Computed values

1. [Co(NH₃)(OH)(H₂O)₄]⁺ dissolved in water, spin-3/2 octahedral complex: ωB97M-V/SMD//B3LYP-D4 with no outer waters (remark: a structure keeps a stray imaginary mode) IAO partial charge of Co 1.38 e, intrinsic atomic orbital charge on the ammonia ligand 0.12 e, average net charge per water ligand from IAO population analysis 0.07 e, partial charge on the hydroxide ligand from intrinsic atomic orbital analysis -0.79 e, highest IAO charge on any H atom 0.428 e, spin population on Co 2.77